Computed values

Q: What does PBE+D3(BJ) give for tetragonal Al2Sn (I4/mmm) (remark: doubtful)?
A: The mean density of states in a window of roughly ±0.2 eV centred on EF is 0.424 states/eV per atom and the average electron speed at the Fermi level is 12.52 10⁵ m/s.

Q: What does DFT (LDA) give for Li4SnSiP4 (Amm2)?
A: The mean density of states in a window of roughly ±0.2 eV centred on EF is 0.224 states/eV per atom.

Q: What does DFT (PBEsol) give for AgCuSnSe3 (Cm) (-1.5% uniaxial strain along [100]) (remark: doubtful)?
A: The mean density of states in a window of roughly ±0.2 eV centred on EF is 0.095 states/eV per atom.

Q: What does DFT (LDA) give for delta-WN (+1.6% uniaxial deformation along [1-100])?
A: The mean density of states in a window of roughly ±0.2 eV centred on EF is 0.481 states/eV per atom, the average electron speed at the Fermi level is 7.369 10⁵ m/s, the E(ε) − E(0) is 4.510 meV/atom and the σ (uniaxial, tension positive) is 9.105 GPa.

Q: What does DFT (r2SCAN) give for orthorhombic Sn2Si3 (Imm2) (+1.5% shear, axes [100] and [001])?
A: The mean density of states in a window of roughly ±0.2 eV centred on EF is 0.050 states/eV per atom.

Q: What does DFT (LDA) give for PtAgCuAl (Pmmm) (+2% biaxial strain in the (001) plane, other dimensions held)?
A: The mean density of states in a window of roughly ±0.2 eV centred on EF is 0.378 states/eV per atom, the average electron speed at the Fermi level is 6.887 10⁵ m/s, the E(ε) − E(0) is 13.41 meV/atom and the average in-plane normal stress (+ tensile, − compressive) is 7.487 GPa.

Task: estimate the DFT (PBEsol) result for trigonal Pt6GeSi2 (P31m) (at a pressure of 2 GPa).
Answer: mean density of states in a window of roughly ±0.2 eV centred on EF 0.178 states/eV per atom

Task: estimate the AM05 result for tetragonal Sr2TiRuO6 (P4/mmm) (at a pressure of 1.5 GPa).
Answer: mean density of states in a window of roughly ±0.2 eV centred on EF 0.383 states/eV per atom, spin polarization P close to the Fermi level 9.13 % and highest spin moment of any atom 0.171 μB

Q: What does DFT (LDA) give for orthorhombic AuTe2I (Pmma) (+4.5% shear, axes [010] and [100]) (remark: doubtful)?
A: The mean density of states in a window of roughly ±0.2 eV centred on EF is 0.130 states/eV per atom.

Q: What does SCAN give for tetragonal Sr2TiMnO6 (P4/mmm) ((001) in-plane biaxial strain of +1.6%, no out-of-plane cell relaxation) (remark: not the ground state; doubtful)?
A: The mean density of states in a window of roughly ±0.2 eV centred on EF is 0.028 states/eV per atom and the spin polarization P close to the Fermi level is -32.26 %.

Task: estimate the DFT (LDA) result for monoclinic Mn2Ge2Se3Te (Pm) (-0.8% uniaxial deformation along [100]).
Answer: mean density of states in a window of roughly ±0.2 eV centred on EF 0.350 states/eV per atom, spin polarization P close to the Fermi level -10.66 % and highest spin moment of any atom 4.102 μB

Task: estimate the DFT (PBEsol) result for orthorhombic AlW7 (Cmmm).
Answer: mean density of states in a window of roughly ±0.2 eV centred on EF 0.463 states/eV per atom, Hill shear modulus 133.8 GPa, Young's modulus E in the Hill approximation 347.4 GPa, νH 0.298, speed of sound (longitudinal, polycrystalline) 5.154 km/s and S-wave velocity of the polycrystalline material 2.763 km/s

Q: What does DFT (r2SCAN) give for an atomically thin sheet of Ta3NbS8?
A: The mean density of states in a window of roughly ±0.2 eV centred on EF is 0.587 states/eV per atom.

Q: What does DFT (PBEsol) give for MnFeGe (P63/mmc) (-0.5% biaxial strain in the (0001) plane)?
A: The mean density of states in a window of roughly ±0.2 eV centred on EF is 0.810 states/eV per atom, the spin polarization P close to the Fermi level is -3.63 %, the highest spin moment of any atom is 2.196 μB, the E(ε) − E(0) is 0.953 meV/atom and the average in-plane normal stress (+ tensile, − compressive) is -2.683 GPa.

Q: What does PW91 give for monoclinic Fe3NiP4 (Pm)?
A: The mean density of states in a window of roughly ±0.2 eV centred on EF is 0.364 states/eV per atom.

Q: What does DFT (r2SCAN) give for C15 MgZn2?
A: The mean density of states in a window of roughly ±0.2 eV centred on EF is 0.208 states/eV per atom.

Q: What does PW91+SOC give for orthorhombic SnSi3CGe3 (Amm2) (ε = +2% along [010], all other strain components zero)?
A: The mean density of states in a window of roughly ±0.2 eV centred on EF is 0.249 states/eV per atom.

Q: What does DFT (r2SCAN) give for B1 TiC (at a pressure of 3 GPa)?
A: The mean density of states in a window of roughly ±0.2 eV centred on EF is 0.127 states/eV per atom and the temperature of fusion (T_fus) is 3350 K.
When TiC (δ, B1 type, Fm-3m) at ambient pressure is measured, the melting point is 3150 °C, or 3423 K (congruent).

Task: estimate the DFT (PBEsol) result for HfZrTiN3 (P3m1) (+1% biaxial strain in the (0001) plane).
Answer: mean density of states in a window of roughly ±0.2 eV centred on EF 0.344 states/eV per atom, E(ε) − E(0) 3.058 meV/atom and average in-plane normal stress (+ tensile, − compressive) 4.644 GPa

Q: What does rev-vdW-DF2 give for hexagonal MoReTe4 (P-6m2)?
A: The mean density of states in a window of roughly ±0.2 eV centred on EF is 0.623 states/eV per atom, the spin polarization P close to the Fermi level is 13.74 % and the highest spin moment of any atom is 0.337 μB.

Q: What does RPBE give for Al2NP (P-4m2) (on the lattice of Ga2NP) (remark: doubtful)?
A: The mean density of states in a window of roughly ±0.2 eV centred on EF is 0.053 states/eV per atom.

Task: estimate the DFT (PBE) result for monoclinic Pt2Ni2SiGe3 (Pm).
Answer: mean density of states in a window of roughly ±0.2 eV centred on EF 0.393 states/eV per atom

Q: What does DFT (PBEsol) give for CoNiIn (P3m1) (+1% biaxial strain in the (0001) plane)?
A: The mean density of states in a window of roughly ±0.2 eV centred on EF is 1.040 states/eV per atom, the spin polarization P close to the Fermi level is -47.52 %, the highest spin moment of any atom is 1.056 μB, the E(ε) − E(0) is 2.549 meV/atom and the average in-plane normal stress (+ tensile, − compressive) is 3.214 GPa.

Q: What does DFT (PBEsol) give for Fe4CoPdNi2 (Amm2) (+4.5% biaxial strain in the (001) plane)?
A: The mean density of states in a window of roughly ±0.2 eV centred on EF is 1.000 states/eV per atom, the spin polarization P close to the Fermi level is -70.91 %, the highest spin moment of any atom is 2.774 μB, the E(ε) − E(0) is 43.00 meV/atom and the average in-plane normal stress (+ tensile, − compressive) is 11.89 GPa.